* rhombohedral LaAlO3 in R-3c, no. 167, complex of the hydrogen interstitial and strontium at the lanthanum position (H_i–Sr_La), ground-state configuration in each charge state: HSE06 (remark: rough, as the host's stress is far from linear; the supercell may bias an open shell's anisotropy; depends on the cell's size; not checked against measurements) change in charged-state formation energy at E_F = VBM, q = +1, hydrostatic ΔV/V = -1.5% 81 meV, change in charged-state formation energy at E_F = VBM, q = +1, hydrostatic ΔV/V = +1.5% -85 meV, change in defect formation energy at +2% biaxial strain in the (001) plane for charge state +1, with the Fermi level at the VBM -175 meV
* monoclinic ZrO2 in P21/c, Mg on Zr's site next to N on O's site, in its lowest form at each charge: HSE06 (remark: not checked against measurements) change in charged-state formation energy at E_F = VBM, q = +1, hydrostatic ΔV/V = -1.5% 49 meV, change in charged-state formation energy at E_F = VBM, q = +1, hydrostatic ΔV/V = +1.5% -55 meV, change in defect formation energy at +2% biaxial strain in the (001) plane for charge state +1, with the Fermi level at the VBM -276 meV, change in defect formation energy at -1% strain under uniaxial stress along [100], charge state +1, Fermi level at the VBM 72 meV, change in defect formation energy at +1% strain under uniaxial stress along [100], charge state +1, Fermi level at the VBM -80 meV